Task: estimate the r²SCAN result for the (010) face of intermetallic Y6PdCu5 (Cmmm) (7.3 Å thick layer).
Answer: average nearest-neighbor distance 2.913 angstrom, slab thickness d between the centres of the outermost atoms 4.921 angstrom and shortest interatomic distance 2.805 angstrom

Task: estimate the r²SCAN result for the (001) face of scandium germanide ScGe3 (Cmcm) (7.6 Å thick layer).
Answer: average nearest-neighbor distance 2.573 angstrom, slab thickness d between the centres of the outermost atoms 5.933 angstrom and shortest interatomic distance 2.469 angstrom

Task: estimate the r²SCAN result for the (110) surface of LaNiBi (F-43m) (4.7 Å film).
Answer: average nearest-neighbor distance 2.495 angstrom and slab thickness d between the centres of the outermost atoms 2.499 angstrom

Q: What does r²SCAN give for the (001) face of intermetallic TiAl8 (I4/mmm) (5.8 Å thick layer)?
A: The average nearest-neighbor distance is 2.782 angstrom, the slab thickness d between the centres of the outermost atoms is 3.971 angstrom and the shortest interatomic distance is 2.733 angstrom.

Q: What does r²SCAN give for the (100) face of titanium nitride Ti4N3 (I4/mmm) (8.4 Å thick layer)?
A: The average nearest-neighbor distance is 2.036 angstrom, the slab thickness d between the centres of the outermost atoms is 6.530 angstrom and the shortest interatomic distance is 1.982 angstrom.

Task: estimate the r²SCAN result for the (101) face of AlBaGeF (P4/nmm) (11.6 Å thick layer).
Answer: average nearest-neighbor distance 2.548 angstrom, slab thickness d between the centres of the outermost atoms 10.75 angstrom and shortest interatomic distance 2.474 angstrom

Task: estimate the r2SCAN+D3(BJ) result for a freestanding sheet of hafnium zirconium sulfide HfZrS4 (C2/m) (layer count 2).
Answer: average nearest-neighbor distance 2.548 angstrom, separation of the outermost nuclei along the surface normal 8.769 angstrom and mean interlayer distance 5.878 angstrom

Q: What does GGA-PBEsol give for the (001) face of tantalum vanadium nitride TaV2N (C2/m) (11.3 Å thick layer)?
A: The average nearest-neighbor distance is 1.966 angstrom, the slab thickness d between the centres of the outermost atoms is 10.24 angstrom and the shortest interatomic distance is 1.826 angstrom.

Task: estimate the GGA-PBEsol result for the (11-20) face of gadolinium aluminum silicide GdAl2Si2 (P-3m1) (4.2 Å thick layer).
Answer: average nearest-neighbor distance 2.556 angstrom, slab thickness d between the centres of the outermost atoms 2.440 angstrom and shortest interatomic distance 2.476 angstrom

Q: What does r2SCAN+D3(BJ) give for a freestanding sheet of Ni3GeTe2 (P63/mmc) (1L)?
A: The average nearest-neighbor distance is 2.462 angstrom, the separation of the outermost nuclei along the surface normal is 5.152 angstrom and the lattice parameter a is 3.897 angstrom.

Task: estimate the r²SCAN result for the (11-20) face of indium manganese vanadium fluoride InMnVF6 (P312) (11.0 Å thick layer).
Answer: average nearest-neighbor distance 1.994 angstrom, slab thickness d between the centres of the outermost atoms 10.08 angstrom and shortest interatomic distance 1.834 angstrom

Task: estimate the r²SCAN result for the (001) face of intermetallic Zr8Au (I4/mmm) (8.4 Å thick layer).
Answer: average nearest-neighbor distance 2.993 angstrom, slab thickness d between the centres of the outermost atoms 6.488 angstrom and shortest interatomic distance 2.934 angstrom

Task: estimate the HSE result for the (100) face of potassium cadmium tin sulfide K2CdSnS4 (I-4) (10.9 Å thick layer).
Answer: average nearest-neighbor distance 2.605 angstrom, slab thickness d between the centres of the outermost atoms 9.746 angstrom and shortest interatomic distance 2.316 angstrom

Q: What does GGA-PBEsol give for a film with its surfaces parallel to the (10-10) planes of lanthanum cobalt aluminum silicide La3CoAl3Si2 (thickness t ≈ 12 Å (ordered-cell indices), Lu substitution at the outermost La sites)?
A: The average nearest-neighbor distance is 2.661 angstrom, the separation of the outermost nuclei along the surface normal is 10.36 angstrom and the dNN between a substituted site and the rest of the film is 2.691 angstrom.

Q: What does r²SCAN give for the (110) face of intermetallic Y3AgCu2 (P4/mmm) (7.4 Å thick layer)?
A: The average nearest-neighbor distance is 2.932 angstrom, the slab thickness d between the centres of the outermost atoms is 5.001 angstrom and the shortest interatomic distance is 2.808 angstrom.

Task: estimate the r²SCAN result for the (001) face of intermetallic Zr3CoBi (P21/m) (13.9 Å thick layer).
Answer: average nearest-neighbor distance 2.592 angstrom, slab thickness d between the centres of the outermost atoms 12.54 angstrom and shortest interatomic distance 2.276 angstrom

Q: What does HSE give for the (10-11) face of barium calcium bismuth bromide BaCaBiBr (R-3m) (9.0 Å thick layer)?
A: The average nearest-neighbor distance is 3.139 angstrom, the slab thickness d between the centres of the outermost atoms is 7.870 angstrom and the shortest interatomic distance is 3.077 angstrom.

Q: What does r²SCAN give for the (10-10) face of intermetallic Hf3Ir2CuAl3 (P-62m) (18.6 Å thick layer)?
A: The average nearest-neighbor distance is 2.613 angstrom, the slab thickness d between the centres of the outermost atoms is 17.05 angstrom and the shortest interatomic distance is 2.496 angstrom.

Task: estimate the r²SCAN result for the (11-20) surface of Sc2PBi (P63/mmc) (7.6 Å film).
Answer: average nearest-neighbor distance 2.661 angstrom, slab thickness d between the centres of the outermost atoms 6.524 angstrom and shortest interatomic distance 2.578 angstrom

Q: What does HSE06+D3 give for a freestanding sheet of zinc telluride ZnTe (R-3m) (layer count 2)?
A: The average nearest-neighbor distance is 2.649 angstrom, the separation of the outermost nuclei along the surface normal is 10.84 angstrom and the mean interlayer distance is 7.106 angstrom.

Task: estimate the r²SCAN result for the (100) face of Al2MgGeN4 (I-42m) (4.5 Å thick layer).
Answer: average nearest-neighbor distance 1.827 angstrom, slab thickness d between the centres of the outermost atoms 4.313 angstrom and shortest interatomic distance 1.757 angstrom

Q: What does r²SCAN give for the (11-20) face of GaZr4PN2 (P-6m2) (5.0 Å thick layer)?
A: The average nearest-neighbor distance is 2.288 angstrom, the slab thickness d between the centres of the outermost atoms is 4.011 angstrom and the shortest interatomic distance is 2.101 angstrom.

Task: estimate the r²SCAN result for the (110) face of hafnium copper carbide Hf3CuC (Cmcm) (6.3 Å thick layer).
Answer: average nearest-neighbor distance 2.263 angstrom, slab thickness d between the centres of the outermost atoms 5.222 angstrom and shortest interatomic distance 2.074 angstrom

Q: What does r²SCAN give for the (10-11) face of intermetallic Ti6Co7 (R-3m) (8.1 Å thick layer) (remark: doubtful)?
A: The average nearest-neighbor distance is 2.463 angstrom, the slab thickness d between the centres of the outermost atoms is 7.481 angstrom and the shortest interatomic distance is 2.316 angstrom.

Task: estimate the HSE result for the (100) face of strontium magnesium zinc fluoride SrMgZn2F8 (Cmmm) (10.1 Å thick layer).
Answer: average nearest-neighbor distance 2.017 angstrom, slab thickness d between the centres of the outermost atoms 9.407 angstrom and shortest interatomic distance 1.874 angstrom

Task: estimate the r²SCAN result for the (10-10) face of gold bismuth antimonide AuBi2Sb (R-3m) (5.0 Å thick layer).
Answer: average nearest-neighbor distance 2.823 angstrom, slab thickness d between the centres of the outermost atoms 4.134 angstrom and shortest interatomic distance 2.686 angstrom

Q: What does r²SCAN give for the (100) face of intermetallic SrCa2Zn2 (I4/mmm) (4.9 Å thick layer)?
A: The average nearest-neighbor distance is 2.814 angstrom, the slab thickness d between the centres of the outermost atoms is 3.741 angstrom and the shortest interatomic distance is 2.395 angstrom.

Task: estimate the r²SCAN result for the (10-10) face of palladium tin silicide Pd6Sn2Si (P-62m) (12.0 Å thick layer).
Answer: average nearest-neighbor distance 2.532 angstrom, slab thickness d between the centres of the outermost atoms 10.18 angstrom and shortest interatomic distance 2.401 angstrom

Q: What does r²SCAN give for the (001) face of strontium rhodium arsenide SrRh2As2 (P21/c) (4.2 Å thick layer)?
A: The average nearest-neighbor distance is 2.538 angstrom, the slab thickness d between the centres of the outermost atoms is 3.228 angstrom and the shortest interatomic distance is 2.346 angstrom.

Task: estimate the r²SCAN result for the (0001) face of vanadium selenide V3Se4 (P63/m) (8.3 Å thick layer).
Answer: average nearest-neighbor distance 2.473 angstrom, slab thickness d between the centres of the outermost atoms 8.230 angstrom and shortest interatomic distance 2.425 angstrom

Q: What does r²SCAN give for the (100) face of calcium copper phosphide CaCu2P2 (P4/nmm) (7.9 Å thick layer)?
A: The average nearest-neighbor distance is 2.451 angstrom, the slab thickness d between the centres of the outermost atoms is 6.600 angstrom and the shortest interatomic distance is 2.286 angstrom.

Task: estimate the rVV10 result for a freestanding sheet of calcium tin bromide CaSn2Br6 (C2/m) (1L).
Answer: average nearest-neighbor distance 2.960 angstrom, separation of the outermost nuclei along the surface normal 3.445 angstrom, lattice parameter a 4.295 angstrom and b-axis length 22.51 angstrom